| Formula | Space group | Method | Remark | Result |
|---|---|---|---|---|
| rhombohedral In3Ga2P5 | R3m, No. 160 | r2SCAN | - | harmonic mean of the directional hole effective masses 0.198 m_0 |
| SnHfSi2O8 | P2/m | r2SCAN | - | harmonic mean of the directional hole effective masses 1.546 m_0 |
| Ac4N2S3 | C2/m | r2SCAN | - | harmonic mean of the directional hole effective masses 1.285 m_0; G_VRH 28.38 GPa; Hill Young's modulus EH 72.74 GPa; Hill-averaged Poisson ratio 0.282; aggregate compressional wave velocity VP 3.721 km/s |
| tetragonal SnGeSe4 | P-42c, No. 112 | PBEsol | doubtful: the gap is so narrow that the bands may be inverted | harmonic mean of the directional hole effective masses 0.204 m_0 |
| monoclinic Sr6Te3S2Se | C2, No. 5 | HSE06 | - | harmonic mean of the directional hole effective masses 0.446 m_0; mixing enthalpy with respect to C2/m Sr6S5Se and C2/m Sr6Te5Se 37.50 meV/atom |
| rhombohedral KPO3 | R3m, No. 160 | SCAN | - | harmonic mean of the directional hole effective masses 2.860 m_0 |
| orthorhombic GeHfO4 | Cmmm, No. 65 | mBJ | - | harmonic mean of the directional hole effective masses 2.005 m_0 |
| monoclinic SbInSe2 | Cm, No. 8 | BEEF-vdW | - | harmonic mean of the directional hole effective masses 0.266 m_0 |